First-principles data

Task: estimate the DD-PBE0 result for H interstitial in amorphous In-Zn-O (In:Zn = 2:1) (remark: a learned potential made the glass; not checked against measurements; leaves out levels buried in the valence band; some of its traps are shallow in r2SCAN, and may ionise in a larger cell).
Answer: standard deviation over sites of the filled Kohn-Sham defect level (charge -1, as a hydroxyl beside two trapped electrons) 0.44 eV

Task: estimate the HSE06 (relaxed in HSE06) result for missing oxygen atom in amorphous In-Zn oxide with an In-to-Zn atomic ratio of 1:1 (remark: a learned potential made the glass; probably too shallow; leaves out levels buried in the valence band; some of its traps are shallow in r2SCAN, and may ionise in a larger cell).
Answer: σ_sites of the occupied KS defect level, charge 0 0.30 eV

Task: estimate the DFT-HSE06 result for an O vacancy filled by one H in amorphous In-Ga-Zn oxide, In:Ga:Zn atomic ratio 1:3:2 (remark: a learned potential made the glass; not checked against measurements; leaves out levels buried in the valence band; some of its traps are shallow in r2SCAN, and may ionise in a larger cell).
Answer: σ_sites of the occupied KS defect level, charge -1 0.47 eV

Task: estimate the DFT-HSE06 result for H interstitial in amorphous Ga-Zn-O (Ga:Zn = 2:1) (remark: a learned potential made the glass; not checked against measurements; leaves out levels buried in the valence band; some of its traps are shallow in r2SCAN, and may ionise in a larger cell).
Answer: standard deviation over sites of the filled Kohn-Sham defect level (charge -1, as a hydroxyl beside two trapped electrons) 0.46 eV

Q: What does DFT-r2SCAN give for H_O in a-InZnO (In:Zn = 1:3) (remark: a learned potential made the glass; not checked against measurements; leaves out levels buried in the valence band; some of its traps are shallow in r2SCAN, and may ionise in a larger cell)?
A: The σ_sites of the occupied KS defect level, charge -1 is 0.22 eV.

Q: What does HISS give for an O vacancy in amorphous In-Ga-Zn oxide (In:Ga:Zn = 1:2:1) (remark: a learned potential made the glass; leaves out levels buried in the valence band)?
A: The σ_sites of the occupied KS defect level, charge 0 is 0.39 eV.

Q: What does DFT-HSE06 give for oxygen vacancy in low-density amorphous InGaZnO4 (5.24 g/cm³) (remark: a learned potential made the glass; probably too shallow; leaves out levels buried in the valence band)?
A: The σ_sites of the occupied KS defect level, charge 0 is 0.25 eV.

Task: estimate the DD-PBE0 result for an O vacancy holding one H in amorphous In-Ga-Zn oxide (In:Ga:Zn = 1:1:4) (remark: a learned potential made the glass; not checked against measurements; leaves out levels buried in the valence band; some of its traps are shallow in r2SCAN, and may ionise in a larger cell).
Answer: σ_sites of the occupied KS defect level, charge -1 0.45 eV